Q: What does HSE06 give for a Ga atom (bonded to 2 N at 2.14 to 2.17 Å with an angle of 96°; 2.3 Å from the defect's centre; 0.2 Å into the GaN from the interface at the Ga face (0001) of GaN) at an N vacancy (charge -1; 1.3 Å into the GaN from the interface at the Ga face (0001) of GaN) in a stack of SiO<sub>2</sub> on polar-face GaN (remark: one small model of the interface; atoms move off their sites)?
A: The q_Ga (IAO, ground state) is 0.36 e.

Q: What does HSE06 give for a Ga atom (bonded to 4 O at 1.80 to 1.92 Å; 4.8 Å from the defect's centre; 3.7 Å into the amorphous InGaZnO4 from the interface) at an O vacancy with added N (charge +5; 0.5 Å into the amorphous InGaZnO4 from the interface) in a stack of amorphous SiO2 on amorphous InGaZnO4 (remark: one small model of the interface; includes a wider rearrangement of the stack; an unsure alignment; atoms move off their sites; the passivant doesn't stay bonded at the defect)?
A: The q_Ga (IAO, ground state) is 1.10 e.